Simulation summary

Calculations on the band of the bend of OH bonded to Hf and Si (mixed with the wag of NH2 bonded to Hf and N; 2 modes per cell) at the reacting site after the step O-HfCl3* + N2H4 → O-HfCl2(NHNH2)* + HCl (earlier: HfCl4 binds at O-H and loses Cl as HCl) on hydroxylated (101) face of α-cristobalite SiO₂ with 4.9 OH nm⁻² present as single silanols (1.6 nm² supercell) with r2SCAN+rVV10 (remark: such values missed their lab check in r2SCAN+rVV10; the product may have lower forms) yield a lowest harmonic frequency in the band of 1056 cm⁻¹, an upper end of the band's harmonic frequency range of 1064 cm⁻¹, a harmonic wavenumber for polarization perpendicular to the surface of 1061 cm⁻¹ and a harmonic vibrational wavenumber for polarisation in the surface plane of 1056 cm⁻¹.

Calculations on the band of the bend of GeH bonded to B, Ge and two Si (2 modes per cell) at the reacting site after the step BH3(g) → BH2* + H* (at the two atoms of one dimer (bare Ge and bare Ge)) on clean 2×1-reconstructed Si(001) surface (2.4 nm² supercell) with r2SCAN+rVV10 (remark: the product may have lower forms) yield a lowest harmonic frequency in the band of 520 cm⁻¹ and an upper end of the band's harmonic frequency range of 552 cm⁻¹.